First-principles data

r2SCAN on HSE06 geometries gives S on O's site next to Ta on Hf's site in monoclinic HfO2 [P21/c] (charge -1, spin 1, on the O site with 3 Hf at a mean 2.08 Å, about C1 symmetry, nucleus: Hf with 6 O at 2.03 to 2.26 Å and 1 S at 2.53 Å, 3.49 Å from the atom with the most spin) (remark: hardly checked against measurements for such a metal; the isotropic part lacks core polarization) a ¹⁷⁷Hf isotropic hyperfine parameter a_iso of 16.4 MHz and a ¹⁷⁷Hf dipolar HFC A_dip (A∥ = A_iso + 2A_dip) of 0.45 MHz.
hybrid DFT (HSE06) gives an As vacancy near the interface of pseudomorphic In0.5Al0.5As on In0.5Ga0.5As(001) (2.2 Å into the In0.5Al0.5As from interface 1, at a site bonded to 2 Al + 2 In) (remark: one site in one model; one charge is only metastable; the defect moves or rebonds away from this site; includes a wider rearrangement of the stack; not converged with the cell's size; this method missed its lab check) an ε(-2/-3) − E_VBM, In0.5Ga0.5As of 1.09 eV, a (-2/-3) charge transition level below the CBM of In0.5Ga0.5As of -0.58 eV, an ε(-2/-3) − E_VBM, In0.5Al0.5As of 1.31 eV and a (-2/-3) charge transition level below the CBM of In0.5Al0.5As of 0.02 eV.